Calculated properties

At the optB88-vdW//r2SCAN+rVV10 level, the reaction RuO4 → RuO3* + O* on (110)-oriented Mo with a (2×1) superstructure of O in threefold hollows (one O per two surface Mo atoms) (supercell area of 1.12 nm²) (remark: not checked against measurements; other bonds change too) shows a ΔE$_{rxn}$ (separated reactants → adsorbed products) of -6.10 eV.
At the optB88-vdW//rev-vdW-DF2 level, CH$_{3}$NH* → CH$_{3}$N* + H* on Ru(10$\bar{1}$1) (remark: not checked against measurements) shows a reaction energy relative to isolated adsorbed species, without coadsorbate interactions of -0.72 eV.
At the optB88-vdW//r2SCAN+rVV10 level, the reaction O-H* + SiHCl3 → O-SiHCl2* + HCl on a-SiO$_{2}$ with an OH site density of 4.1 sites/nm² (supercell area of 1.45 nm²) (remark: not checked against measurements; one patch of a glass that a learned potential made; the reference surface relaxed to a lower form; the slab has a lower form) shows a ΔE$_{rxn}$ (separated reactants → adsorbed products) of -0.78 eV, a reaction energy from the separated reactants to the separated products of -0.37 eV and a gaseous product desorption energy of 0.41 eV.